Calculated properties

formula & symmetry & case & functional & N(E) within ~0.4 eV of E_F [states/eV per atom] & highest spin moment of any atom [Bohr magnetons] \\
\hline
CmPd3 & #221 & uniaxially strained by +3% along [110], zero transverse strain & HSE06 & 0.232 & 6.809 \\